First-principles data

compound  space group  case  method  ⟨d(N–O)⟩ over 2 O neighbors of the defect N [Å]
monoclinic ZrO2  P21/c  Hf on Zr's site next to N on O's site, charge +4, at a 3-fold site of O, C1 symmetry  PBEsol at r²SCAN's lattice  1.360
polar orthorhombic HfO2  No. 29  Y-on-Hf substitution adjacent to a N-on-O substitution, defect charge +2, O site with CN = 3, C1 point symmetry  RPBE at r²SCAN's lattice  1.481